Formula, Symmetry, Case, Theory, Theoretical band gap [eV]
Sr4SbTe2Cl, I4/mmm, "+2.4% biaxial strain in the (100) plane, other dimensions held", HSE06 hybrid DFT, 1.92